Simulation summary

Within HSE06 (partly with r2SCAN force constants) + T-matrix, S on C's site in 4H-SiC (P63mc) (4H polytype, hexagonal (h) C site, charge +2) (remark: not checked against measurements; the defect's scattering is probably a little low; a weak resonance can come from the cell's size) is found to have a resonant phonon-scattering frequency of 7.3 THz.
Within r2SCAN ΔSCF on r2SCAN+rVV10 geometries, an N atom (in C9H17N2Zr; bonded to 2 C and Zr; N-C 1.44 to 1.45 Å, N-Zr 2.05 Å) of reacted ZrCp(NMe2)3 (split into C9H17N2Zr (on O) and C2H6N (on Si)) on dried amorphous SiO2 substrate with exposed, strained silicon sites and 1.4 × 10¹⁴ free OH groups per cm² (surface coverage 0.69 nm⁻²) (remark: its lab check passed, but had no case like this; one small patch, and a learned potential made the glass; the surface is metastable, as it has a lower form; other products may be lower) is found to have a core-level N 1s binding energy (from the vacuum level of the adsorbate-free surface, calibrated to one measured line) of 402.90 eV.
Within ωB97M-V//ωB97X-D3(BJ), the gas-phase dissociation SeH(tBu)⁻ (in loosely held pieces) → SeH + tBu⁻ (remark: not checked against measurements; the ion is at best metastable) is found to have a dissociation energy at 0 K of 2.47 eV.
A Ta atom (in C8H24N4Ta; bonded to 4 N, and to Si of the surface) of reacted Ta(NMe2)5 (split into C6H18N3Ta (on Si) and 2 × C2H6N (on Si)) on bare Si(100) p(2×2) surface with tilted dimers (surface coverage 0.85 nm⁻²) was studied in r2SCAN+rVV10 (remark: other products may be lower), where its shortest bond length Ta-N equals 1.94 Å, its longest bond length Ta-N equals 2.70 Å, its bond length Ta-Si (to the surface) equals 2.65 Å and its height above the adsorbate-free surface's top heavy atom equals 2.3 Å.
Within HSE06-D3(BJ)//r2SCAN+rVV10, methoxo(methyl)bis(methylcyclopentadienyl)hafnium adsorbed on a full inhibitor layer of bis(dimethylamino)dimethylsilane (bound by SiMe2(NMe2)2 + H* → SiC4H12N* + C2H7N; 1.7 per nm²) on amorphous HfO2 with 6.7×10¹⁴ OH/cm² (lateral cell area: 1.19 nm²) (remark: not checked against measurements; one patch of a glass that a learned potential made) is found to have a molecular adsorption energy (negative if bound) of -0.84 eV.
Within CCSD(T)//ωB97X-D3(BJ), the bimolecular gas-phase abstraction step CH3 + WO2Cl2 → CH3Cl + WO2Cl (remark: the same calculation in ωB97M-V missed its lab check on transition metals' reaction enthalpies; strong spin-orbit coupling is left out) is found to have a reaction enthalpy at 298 K of 97.1 kJ/mol.
Within rev-vdW-DF2, Co/Si-terminated CoSi(100) with adsorbed CH2NC(CH3)NC (remark: this method missed its lab check) is found to have a formation energy (against CH4(g), NH3(g) and H2(g)) of 4.99 eV.
Within r2SCAN-D4/SMD//B3LYP-D4, HCl attack on a Ge(OGeH3)(OH)2-OGeH3 cluster representing GeO2 with Ge–O bond rupture in aqueous medium (associative mechanism, 3 additional explicit waters, preformed etchant complex at 1 mol/L) (remark: this method missed its lab check) is found to have a Gibbs energy barrier at 25 °C (largest rise from the reactants or any minimum reached first) of 26.8 kJ/mol and a log10 of the Eyring rate per bond in s⁻¹ (25 °C, 1 mol/L of preassociated etchant) of 8.1.
Within rev-vdW-DF2, NH* → H* + N* on Ni(111) is found to have a N-H distance in the transition state (breaking bond) of 1.39 Å, a magnitude of the transition state's imaginary frequency (rigid slab) of 1145 cm-1, a net Bader charge on the adsorbate in the transition state of -0.71 e and a zero-point correction to the forward barrier of -0.21 eV.
A free-standing 1.22 nm thick (11-20) film of Ru (P63/mmc) (9 atomic layers) was studied in r2SCAN (remark: magnetic here, unlike the bulk, perhaps spuriously), where its relaxed interlayer spacing (layers 1 and 2 from the top) equals 1.254 Å, its relaxed interlayer spacing (layers 2 and 3 from the top) equals 1.344 Å and its relaxed interlayer spacing (layers 3 and 4 from the top) equals 1.374 Å.
The reaction Si(nPr)(OMe)3 → Si(nPr)(OMe)2* + OMe* (Si(nPr)(OMe)3 = trimethoxy(propyl)silane) on amorphous TiO2 with 4.1×10¹⁴ OH/cm² (1.46 nm² supercell, gas pressure 10 Pa) was studied in transition-state theory on ωB97M-V//r2SCAN+rVV10 (remark: r2SCAN+rVV10 missed its lab check on sticking probabilities; one patch of a glass that a learned potential made), where its log10 of the rate constant of the reaction from the adsorbed state in s⁻¹ (250 °C) equals 8.2.
An O atom (bonded to 4 In at 2.17 to 2.40 Å) in a-InGaZnO (In:Ga:Zn = 3:1:1) (sample 3, generated by quenching, no defect introduced) was studied in r2SCAN with semicore states (remark: such values missed their lab check; a learned potential made the glass), where its quadrupole coupling C_Q of ¹⁷O equals 2.94 MHz.
Within PBEsol on HSE06 geometries, the mean line of the regular Si atoms inside the Si in a stack of Si(001)-supported HfO2/SiO2 containing Al dopants (remark: one small model of the interface; the frozen core made Si's shifts 12% too large in test molecules) is found to have a standard deviation over atoms of the initial-state Si 2p shift of 0.08 eV.
Within r2SCAN-D4//PBE0-D3(BJ), the gas-phase reaction SiI2(CH3)2 → C2H6 + SiI2 (remark: not checked against measurements) is found to have a reaction enthalpy at 298 K of 207.2 kJ/mol.
Within HSE06 ΔSCF, an O atom (bonded to 3 Al at 1.78 to 1.88 Å; 5.8 Å into the amorphous Al2O3 from the interface) in a stack of a-Al2O3/ZnO(11-20) (remark: atoms' shifts narrowly missed their lab check; one small model of the interface; includes this model's interface dipole) is found to have a core-level O 1s binding-energy shift (relative to the mean line inside the ZnO) of 0.47 eV.
Within ωB97M-V/SMD//B3LYP-D4, the nucleophilic cleavage by F⁻ of the Si–N bond in the Si(NH2)3-NHSiF3 cluster model of Si3N4 in aqueous media (3 additional explicit water molecules, 1 M etchant, associative mechanism) (remark: this method missed its lab check) is found to have an electronic energy of the reactant complex relative to the separated reactants of -45.0 kJ/mol, an electronic energy of the first transition state relative to the separated reactants (Si-F forms) of -17.8 kJ/mol, an electronic energy of the intermediate relative to the separated reactants (adduct) of -39.1 kJ/mol, an electronic energy of the second transition state relative to the separated reactants (Si-N breaks) of 12.0 kJ/mol and an electronic energy of the product complex relative to the separated reactants of -58.1 kJ/mol.
Within r2SCAN-D4//ωB97X-D3(BJ), the gas-phase DEA channel RuF3(OH) + e⁻ → RuF3⁻ + OH (remark: not checked against measurements; a ground state's spin is unsure) is found to have a thermochemical threshold energy at 0 K of 0.46 eV.
A surface W atom (bonded to 10 W, and to 2 C of the adsorbate; 0.2 Å above the adsorbate-free surface's top heavy atom; one of 2 alike) beside intact adsorbed Mo(CO)6 on bare W(110) (coverage 0.88 per nm²) was studied in r2SCAN on r2SCAN+rVV10 geometries (remark: at best metastable, as a reacted form is lower), where its Bader charge of W (ground state) equals 0.42 e and its Bader charge of W (with the core hole, counting its charge) equals -0.14 e.
As measured, Ti5Si3 (P63/mcm) has a work function of 3.71 eV. The (10-10) surface of Ti5Si3 (P63/mcm) (outer planes as cut: Ti2/Ti2/Ti2Si2/Ti2 at depths of 0.0/0.5/2.2/3.8 Å) was studied in optB88-vdW//rev-vdW-DF2 (remark: not checked against measurements), where its work function equals 4.05 eV.
The reaction O-H* + Hf(NMe2)4 → O-Hf(NMe2)3* + HNMe2 (Hf(NMe2)4 = tetrakis(dimethylamido)hafnium) at a full inhibitor layer of bis(dimethylamino)dimethylsilane (bound by SiMe2(NMe2)2 + H* → SiC4H12N* + C2H7N; 1.4 per nm²), less one molecule per cell, on Cu2O(100) slab with 5.6 bridge-bonded OH per nm² (native Cu oxide model) (lateral cell area: 1.43 nm²) was studied in r2SCAN+rVV10 (remark: an unconfirmed saddle), where its Bader charge of the reacting O atom at the transition state equals -1.26 e, its Bader charge of the reacting H atom at the transition state equals 0.57 e, its Bader charge of the reacting Hf atom at the transition state equals 2.46 e and its Bader charge of the reacting N atom at the transition state equals -1.25 e.
the asymmetric 52.2° grain boundary (5 -11 3)/(-5 -9 7) (Σ31) in fcc Al was studied in r2SCAN (remark: not checked against measurements; sensitive to the k-points), where its grain boundary energy equals 0.59 J/m².
Within TASK, Sn replacing In, plus added H, near the interface of an amorphous HfO2 layer on amorphous In2O3 (at a depth of 3.0 Å in amorphous In2O3 from interface 1) (remark: one site in one model; a metastable level in HSE06; the glass itself may hold the carrier; includes a wider rearrangement of the stack; the same calculation in HSE06 missed its lab check) is found to have a transition level above valence band of amorphous In2O3 (+4/+3) of 1.41 eV.
Within r2SCAN, orthorhombic tungsten phosphide (relaxed using the r2SCAN functional, b the shortest axis and c the longest) is found to have a product ρλ of resistivity and mean free path (constant mean free path, along a) of 13.1 ×10⁻¹⁶ Ω m², a product ρλ of resistivity and mean free path (constant mean free path, along b) of 16.1 ×10⁻¹⁶ Ω m², a product ρλ of resistivity and mean free path (constant mean free path, along c) of 27.6 ×10⁻¹⁶ Ω m² and a product ρλ of resistivity and mean free path (constant mean free path, from the conductivity's mean over directions) of 17.2 ×10⁻¹⁶ Ω m².
Aniline adsorbed on NiSi(010) without adsorbates, in the Pnma convention that takes b as the shortest axis (lateral cell area: 1.13 nm²) was studied in r2SCAN+rVV10 (remark: not checked against measurements; the slab has a lower form), where its molecular adsorption energy (negative if bound) equals -2.29 eV.
the (110) face of Hf0.5Zr0.5O2 in the polar o-phase (Pca2_1) (polar axis c, bare, lowest termination found) was studied in r2SCAN+rVV10 (remark: not checked against measurements), where its surface energy equals 1.97 J/m².
Within HSE06-D3(BJ) on r2SCAN+rVV10 geometries, a 5-layer stack of BN in Ab Ca Bc Cb Ba stacking (site order: bottom to top, uppercase = anion) (remark: not checked against measurements) is found to have an electrostatic potential step (vacuum above minus below) of -117.8 mV and an out-of-plane 2D polarization (positive upward) of -1.043 pC/m.
the reaction CH3CHCHC* → CH2CHCHC* + H* on Al-terminated θ-CuAl2(001) was studied in rev-vdW-DF2 (remark: not checked against measurements), where its reaction energy (each species adsorbed separately) equals 0.24 eV.
Within ωB97M-V/SMD//B3LYP-D4 with 12 explicit outer waters, the addition of one electron and one H⁺ to [VO2(H2O)4]⁺ to give [VO(OH)(H2O)4]⁺ in aqueous solution (remark: the method's mean absolute error on like measurements is 0.19 V) is found to have a standard reduction potential vs SHE of 1.14 V.
MoOBr2⁻ formation by electron attachment to gas-phase MoOBr3 with loss of a neutral bromine atom was studied in ωB97M-V//ωB97X-D3(BJ) (remark: not checked against measurements), where its thermochemical threshold energy at 0 K equals 0.23 eV.
the reaction Ir(Me-amd)* + H* → Ir* + HMe-amd* on Ir(111) (HMe-amd: N,N'-dimethylacetamidine, Me-amd: N,N'-dimethylacetamidinate) was studied in rev-vdW-DF2 (remark: this method puts whole depositions too far uphill), where its reaction energy (each species adsorbed separately) equals 0.40 eV.
Within r2SCAN, an O vacancy in a stack of amorphous HfO2 between TiN(001) electrodes (5.5 Å from the electrode's outer plane at interface 2, in the amorphous HfO2, at a site bonded to 3 Hf, 8.6×10¹³ per cm²) (remark: one site in one model; includes another atom's leaving its site; includes a wider rearrangement of the stack; not checked against measurements) is found to have a formation energy at the electrode's Fermi level (against O2 molecules) of 6.11 eV, a scavenging energy to move this site's O into the electrode (negative if favourable) (between the electrode's inner atoms) of 7.71 eV, a scavenging energy to move this site's O into the electrode (negative if favourable) (in a vacancy of N that the electrode already has) of 1.48 eV and an energy to move this site's O to the nearer interface (negative if favourable) of 1.34 eV.
Within r2SCAN + T-matrix, Be on Al's site in AlSb (F-43m) (charge -1) (remark: not checked against measurements; the defect's scattering is probably a little low; a weak resonance can come from the cell's size) is found to have a resonant phonon-scattering frequency of 3.1 THz.